{"formula": "mercury cadmium tin oxide (Hg8Cd7SnO16)", "sg": "#12", "case": "(130) face", "xc": "r²SCAN", "surface energy [J/m²]": 0.53}
{"formula": "bismuth cadmium aluminum oxide (BiCd2AlO6)", "sg": "#146", "case": "(0001) face", "xc": "r2SCAN+rVV10", "surface energy [J/m²]": 0.93}
{"formula": "Sc3ZrO", "sg": "Cm", "case": "(110) surface", "xc": "r²SCAN", "surface energy [J/m²]": 1.49}
{"formula": "lanthanum heptatantalate(0001) surface", "sg": "#188", "xc": "r²SCAN", "surface energy [J/m²]": 1.68}
{"formula": "intermetallic Zr2Pd(001) surface", "sg": "#140", "xc": "r2SCAN+rVV10", "surface energy [J/m²]": 2.03}
{"formula": "intermetallic K3Pt4In4(411) surface", "sg": "#217", "xc": "r²SCAN", "surface energy [J/m²]": 0.64}
{"formula": "intermetallic Y3Ir3Al(130) surface", "sg": "#63", "xc": "r²SCAN", "surface energy [J/m²]": 1.43}
{"formula": "scrutinyite (lead(IV) oxide)", "case": "(021) face", "xc": "r2SCAN+rVV10", "surface energy [J/m²]": 1.25}
{"formula": "Cd2Si2Sb3P(010) surface", "sg": "#5", "xc": "r²SCAN", "surface energy [J/m²]": 0.60}
{"formula": "intermetallic ZrVMo(031) surface", "sg": "#74", "xc": "r²SCAN", "surface energy [J/m²]": 2.53}
{"formula": "intermetallic Li2Cu3Ga(01-12) surface", "sg": "#166", "xc": "r²SCAN", "surface energy [J/m²]": 1.05}
{"formula": "Ni2Te4I", "sg": "R-3m", "case": "(0001) surface, no spin", "xc": "r2SCAN+rVV10", "surface energy [J/m²]": 0.27}
{"formula": "Ag2ZnGeTe4(103) surface", "sg": "#82", "xc": "r2SCAN+rVV10", "surface energy [J/m²]": 0.47}
{"formula": "samarium cobalt germanide (Sm3Co2Ge3)", "sg": "#63", "case": "(001) face", "xc": "r²SCAN", "surface energy [J/m²]": 1.09}
{"formula": "nickel boride (Ni5B2)", "sg": "#15", "case": "(110) face, no spin", "xc": "r²SCAN", "surface energy [J/m²]": 2.63}
{"formula": "inverse trirutile Cr2WO6(110) surface", "xc": "r2SCAN+U", "surface energy [J/m²]": 1.28}